interstitial B at the Σ5 (310)[001] symmetric tilt grain boundary in fluorite CoSi2, solute concentration per unit boundary area: 1.12 nm⁻²; RPBE (remark: not checked against measurements; a lower structure may exist); E_seg (best site, relative to the matching site in bulk CoSi₂, negative if bound) -2.37 eV